DFT results

otherwise Cl-passivated Si(001)-2×1 surface, reaction Ge2H6(g) → GeH3* + GeH3* (dissociative adsorption) at the two atoms of one dimer (bare Si and bare Si), 2.36 nm² cell
functional: transition-state theory on r2SCAN+rVV10
remark: this method missed its lab check on barriers; a lower path may exist
log10 of the rate in s⁻¹ per unoccupied site for gas-phase reactant at 1 Torr crossing the barrier at 400 °C: 0.5
log10 of the rate in s⁻¹ per unoccupied site for gas-phase reactant at 1 Torr crossing the barrier at 600 °C: 0.9
log10 of the rate in s⁻¹ per unoccupied site for gas-phase reactant at 1 Torr crossing the barrier at 800 °C: 1.1
log10 of the rate in s⁻¹ per unoccupied site for gas-phase reactant at 1 Torr crossing the barrier at 1000 °C: 1.3
log k (base 10, s⁻¹) referenced to the adsorbed state, T = 400 °C: 6.3
log k (base 10, s⁻¹) referenced to the adsorbed state, T = 600 °C: 7.8